Simulation summary

Compound; Space group; Case; Theory; Remark; Result
Zn6Mo; Fm-3m, #225; -; rev-vdW-DF2; -; "shortest Mo-Zn interatomic distance 2.712 Å; minimum Zn-Zn distance 2.712 Å"
amorphous SiBCN with 8% H (modelled as Si28B24N54C8H10); -; reaction Si-C + H2 → Si-H + H-C of one molecule with one Si-C bond, mean over 3 typical bonds; PBE0-D3(BJ) on r2SCAN+rVV10 geometries; "barely checked against measurements; the glass is a bond-switching model; this glass's gap and easiest reactions may be those of defects; probably about 0.2 eV too low, to judge by coupled cluster on molecules; many such bonds gave no path"; "saddle-point energy (isolated molecule + pristine glass taken as zero) 2.91 eV; energy barrier relative to the most stable pre-reaction complex at the bond 1.54 eV"
low-density amorphous structure of InGaZnO4 at 5.24 grams per cubic centimetre; -; O atom (neighbours Ga at 1.83 Å (which has 4 O), Ga at 1.89 Å (4 O), Zn at 1.94 Å (4 O)), defect-free, melt-quenched sample 4; LAK ΔSCF on r2SCAN geometries; "not checked against measurements; a learned potential made the glass"; O 1s BE shift vs. mean O BE of the defect-free film 0.09 eV
chlorine substituted for tungsten at the (114)[1-10] symmetrical tilt grain boundary in C11b-structured WSi2; -; Γ = 1/0.82 atoms/nm²; DFT (r2SCAN); "not checked against measurements; the solute relaxes over 1 Å off that site"; energy of the solute at its most stable segregation site minus that on a substitutional site in bulk WSi2 -2.35 eV